single Nb adatom on one-layer MoTe₂ / rev-vdW-DF2 (remark: the same calculation in r2SCAN+rVV10 missed its lab check on barriers; a closer site of lower spin may have been missed; the adatom is metastable, as it's lower once it enters or rearranges the surface) / adatom migration barrier for hopping in the most favourable direction: 0.566 eV
Co/Ru(0001) (single adatom, 1.5% biaxial compression) / DFT-PBEsol (remark: not checked against measurements) / adatom migration barrier for hopping in the most favourable direction: 0.288 eV